Computed values

(100)-oriented Co2HfSi2 surface in #139, d_slab = 5.5 Å by DFT (PBE) -> average DOS within approximately ±0.2 eV of the Fermi level 1.050 states/eV per atom
SbTaSe4 in Cm, sheet, 2 layers by DFT (LDA) -> average DOS within approximately ±0.2 eV of the Fermi level 0.304 states/eV per atom